Simulation summary

Task: estimate the DD-PBE0 on HSE06 geometries result for Cr on Sn's site in rutile SnO2 (space group P42/mnm) (charge 0, spin 1, about D2h symmetry, nucleus: Cr with 6 O at 1.93 to 1.96 Å, part of the defect and with the most spin) (remark: not checked against measurements).
Answer: quadrupole coupling eQVzz/h of ⁵³Cr 36.6 MHz